SiO2 layer on Si(001) (model no. 4), Si dangling bond (backed by three Si, a centre of the Pb family) near the interface, 1.3 Å into the Si from interface 1, total charge 0, reaction: Si• + H2 → Si-H + H by r2SCAN+rVV10 (remark: one path at one site in one model; the released atom ends up bonded, not free; the same calculation in HSE06 missed its lab check) → energy of the initial state relative to the neutral dangling bond alone and H2 in the gas 0.31 eV, energy of the transition state relative to the neutral dangling bond alone and H2 in the gas 0.83 eV, energy of the final state relative to the neutral dangling bond alone and H2 in the gas 0.44 eV, reaction energy from separated reactants to separated products 1.20 eV
tungsten disilicide (I4/mmm, no. 139), tantalum diffusion via vacancies, W-substitutional, in a pair with V_W, rich limits at Δμ_i = 0 or zero vacancy formation energy, whichever is reached first, without other compounds by optB86b-vdW on r2SCAN geometries (remark: the same calculation in r2SCAN missed its lab check; may not be converged with the cell's size; a structure wasn't relaxed in its final electronic state; an upper bound; diffusion in real samples may be far faster) → activation energy of diffusion with equilibrium vacancies (W-rich) 9.60 eV, activation energy of diffusion with equilibrium vacancies (Si-rich) 8.68 eV
gas-phase oxidative addition Pt(CH3)2(cod) + H2O → PtH(CH3)2(cod)(OH), cod: 1,5-cyclooctadiene by ωB97X-D3(BJ) → Hirshfeld charge on the Pt in the first reactant 0.36 e, O-H distance (reacting bond in the second reactant) 0.96 Å, O-H Mayer bond order (reacting bond in the second reactant) 1.00, Hirshfeld charge on the O in the second reactant -0.33 e
(2×2)-O_fcc/Ir(111) at θ_O = 0.25, N atom (bonded to H, N and C; donating an H bond to O) of intact adsorbed benzotriazole, at a coverage of 0.98/nm² by PBEsol ΔSCF on r2SCAN+rVV10 geometries (remark: its lab check passed, but had no case like this) → core-level N 1s binding energy (from the Fermi level, calibrated to one measured line) 400.47 eV
a-InGaZnO4, Zn atom (with a share of the trapped electrons; neighbours O at 1.98, 2.01 and 2.04 Å; nearest metal Ga at 2.82 Å; 1.65 Å from the defect) at an O vacancy (charge 0; the missing O was bonded to 2 Ga and 1 Zn; nearest metals Ga at 1.6 Å, Zn at 1.6 Å, Ga at 1.7 Å, Zn at 3.1 Å and In at 3.3 Å) by r2SCAN (remark: such values missed their lab check; a learned potential made the glass) → quadrupole coupling C_Q of ⁶⁷Zn 18.6 MHz, field-gradient asymmetry η 0.62
gas-phase dissociation TaF5(PMe3) → TaF5 + PMe3 by ωB97M-V//ωB97X-D3(BJ) (remark: not checked against measurements) → bond dissociation energy at 0 K 1.26 eV
α-cristobalite SiO2(101) with 4.9 single silanols per nm², band of the symmetric C-H stretch of CH3 bonded to N (2 modes per cell) at the reacting site after the step O-H* + Mo(NtBu)2(NMe2)2 → O-Mo(NtBu)2(NMe2)* + HNMe2, 1.6 nm² cell by PBEsol (remark: the product may have lower forms) → mean length of the stretching bonds 1.109 Å
O3 adsorbed on bare GaN(10-10), coverage 1.01 per nm², intact by rev-vdW-DF2//r2SCAN+rVV10 (remark: not checked against measurements; at best metastable, as a reacted form is lower in r2SCAN+rVV10) → adsorption energy (negative if bound) -2.35 eV
clean C54 TiSi2(001) versus amorphous SiO2 with 4.1 OH groups per nm², initial uptake of tetrakis(dimethylamido)molybdenum with no inhibitor, precursor pressure of 10 Pa by transition-state theory on rev-vdW-DF2//r2SCAN+rVV10 (no better than guessing on published processes) (remark: this method missed its lab check on sticking probabilities; first steps on ideal surfaces, not a film's selectivity; one patch of a glass that a learned potential made; the slab has a lower form; this approach missed its lab check on selectivity; uptake on SiO2 may be too high; uptake on TiSi2(001) may be too high) → log10 of the uptake rate on TiSi2(001) over that on SiO2 (150 °C) 0.0, log10 of the uptake rate on TiSi2(001) over that on SiO2 (250 °C) 0.0, log10 of the uptake rate on TiSi2(001) over that on SiO2 (350 °C) 0.0
the reaction HCl* → Cl* + H* on Si-terminated CoSi2(111) precovered with 8.1 Cl per nm², 1.12 nm² cell by r2SCAN+rVV10//rev-vdW-DF2 (remark: the same calculation in rev-vdW-DF2 missed its lab check on clean surfaces' barriers; the surface itself rearranges; the barrier may be too high, as the path starts above the reactants' lowest state) → activation barrier from the adsorbed reactant 1.83 eV, reverse activation barrier from the separately adsorbed products 1.43 eV
gas-phase reaction SeH(OiPr) → Se + iPrOH by r2SCAN-D4//PBE0-D3(BJ) (remark: not checked against measurements) → reaction enthalpy at 298 K 104.0 kJ/mol
CHCC* dissociation into CH* and C2* on Cu(111) by rev-vdW-DF2 (remark: this method missed its lab check) → activation barrier from the adsorbed reactant 1.77 eV
fragmentation Ta(NH)I2(a) → TaI2(a) + NH(a) on (10-11)-oriented ε-TaN with nitrogen termination by r2SCAN+rVV10//rev-vdW-DF2 (remark: this method puts whole depositions too far uphill) → reaction energy (each species adsorbed separately) 0.51 eV
O-precovered Ru(0001) (θ = 0.25 ML, hcp hollows, 2×2 structure), reaction Ru(tmm)(CO)3 → Ru(tmm)(CO)2* + CO* (Ru(tmm)(CO)3 = tricarbonyl(trimethylenemethane)ruthenium), 1.01 nm² surface unit cell by optB88-vdW//r2SCAN+rVV10 (remark: r2SCAN+rVV10 missed its lab check on barriers) → activation barrier (from the adsorbed state) 0.34 eV, transition-state energy (relative to the separated reactants) -2.15 eV
excess La atom in non-crystalline Si2N2O, ε_F = E_g/2, referenced to the VBM by PBEsol on r2SCAN geometries (remark: not checked against measurements; a learned potential made the glass; the guest binds to a flaw of the glass in some cells) → most stable charge state 1 e
amorphous In-Ga-Zn oxide (In:Ga:Zn = 2:2:1), In atom (bonded to 6 O; 3.34 Å from the defect) at interstitial H (charge -1; as a hydroxyl; nearest metals Zn at 2.5 Å, In at 2.7 Å, In at 2.8 Å, Ga at 2.9 Å and Zn at 2.9 Å) by r2SCAN (remark: not checked against measurements; a learned potential made the glass; it may ionize in a larger cell; metals trap two of the electrons, and in HSE06 such forms are almost never as stable as charge +1; includes a lasting rearrangement of the glass; without the cell's charged background, about 0.2 eV higher per unit of positive charge; with the core hole its sign may differ) → initial-state In 1s binding-energy shift (relative to its element's mean in the defect-free film) -0.22 eV, initial-state In 1s binding-energy shift (relative to the same atom without the defect) 0.33 eV
amorphous ternary oxide containing indium and gallium in a mole ratio of 1 to 1, In atom (bonded to 6 O; to 7 O without the defect; 2.89 Å from the defect) at interstitial H (charge -1; as a hydroxyl; nearest metals In at 2.4 Å, In at 2.5 Å, Ga at 2.8 Å, In at 2.9 Å and In at 3.0 Å) by r2SCAN (remark: not checked against measurements; a learned potential made the glass; it may ionize in a larger cell; metals trap two of the electrons, and in HSE06 such forms are almost never as stable as charge +1; includes a lasting rearrangement of the glass; without the cell's charged background, about 0.2 eV higher per unit of positive charge; with the core hole its sign may differ) → initial-state In 1s binding-energy shift (relative to its element's mean in the defect-free film) 0.27 eV, initial-state In 1s binding-energy shift (relative to the same atom without the defect) 0.05 eV
YNiP (P63/mmc), r2SCAN structure by PBEsol → product ρλ of resistivity and mean free path (constant mean free path, along a) 14.6 ×10⁻¹⁶ Ω m², product ρλ of resistivity and mean free path (constant mean free path, along c) 19.6 ×10⁻¹⁶ Ω m², product ρλ of resistivity and mean free path (constant mean free path, from the conductivity's mean over directions) 16.0 ×10⁻¹⁶ Ω m²
electron-attachment-induced fragmentation of vapor-phase SeI2 into SeI⁻ and neutral I by r2SCAN-D4//ωB97X-D3(BJ) (remark: not checked against measurements) → thermochemical threshold energy at 0 K -0.84 eV
InF3 (01-12), reaction InCl2* + F* + HCl(g) → InCl3* + HF(g) at a top In atom (originally bonded to 6 F), surface unit cell of 1.17 nm² by HSE06-D3(BJ)//r2SCAN+rVV10 (remark: not checked against measurements; a state may be metastable) → reaction energy of the ligand's uptake -0.03 eV
the reaction CH3CH* → CH2CH* + H* on Si-terminated hexagonal MoSi2(10-11) by rev-vdW-DF2 (remark: this method missed its lab check) → activation barrier from the adsorbed reactant 0.87 eV
Si substituting for Al at the Σ3 (112)[1-10] symmetric tilt grain boundary in CsCl-type NiAl, substituting on the most compressed Al site, one solute atom per 0.80 nm² by r2SCAN (remark: not checked against measurements) → segregation energy from a substitutional site in bulk NiAl (negative if bound) -0.03 eV
polar orthorhombic (Pca21) ZrO2 with Y on 6.25% of the cation sites and compensating vacancies on 1.56% of the O sites, (111) film at -3% biaxial strain, one quasi-random Zr30Y2O63 cell, uniform polarization reversal with oxygen crossing the cation planes, through Pbcm by r2SCAN+rVV10 (remark: this method missed its lab check; real films switch at far lower fields) → intrinsic coercive field from the path's steepest slope (forward) 12.6 MV/cm, intrinsic coercive field from the path's steepest slope (backward) 11.5 MV/cm
interstitial F at the coincidence interface of Al3Sc(111) with N-terminated TiN(111), one solute atom per 0.87 nm², matched at 1:4 surface cells, rotated by 0°, TiN strained by -3.4% and -3.4% by PBEsol (remark: the same calculation in r2SCAN missed its lab check; an idealized interface, with no sites tried inside the TiN; the fracture surfaces are metastable; the conductor would break within itself first) → Rice-Wang change in the work of separation per solute atom (negative if embrittling) (solute on the TiN fracture surface) -0.70 eV